Computed values

Task: estimate the SevenNet-l3i5 (machine-learned potential) result for Pb₄SiGe₃ [Pmm2] (remark: doubtful: it relaxed to a cell whose proportions differ from the given one's by over 8%).
Answer: enthalpy of formation 0.17 eV per atom

Q: What does PBEsol give for K2CdPb [Cmcm]?
A: The enthalpy of formation is -0.16 eV per atom.

Q: What does r2SCAN+SOC give for Hg₄AgAl₃ [P4/mmm]?
A: The enthalpy of formation is 0.17 eV per atom.

Q: What does MACE-MPA-0 (machine-learned potential) give for ZrAgSi [I4/mmm]?
A: The enthalpy of formation is -0.49 eV per atom.